Calculated properties

Crystal	Symmetry	System	Functional	Remark	Local spin population from Voronoi analysis [electrons]
4H-SiC	P6$_3$mc, no. 186	interstitial silicon (Si$_{\mathrm{i}}$), 4H polytype, charge +1, spin 1/2, about C1 symmetry, nucleus: C with 4 Si at 1.87 to 1.90 Å, 6.64 Å from the atom with the most spin	r2SCAN on HSE06 geometries	this charge is never the stable one; probably depends on the cell's size; sensitive to the k-mesh	0.013
monoclinic HfO$_2$	P2$_1$/c, no. 14	nitrogen–tin complex (N$_{\mathrm{O}}$–Sn$_{\mathrm{Hf}}$), charge +2, spin 1/2, on the O site with 3 Hf at a mean 2.08 Å, about C1 symmetry, nucleus: Hf with 7 O at 2.03 to 2.25 Å, 3.08 Å from the atom with the most spin	r2SCAN on HSE06 geometries	-	0.011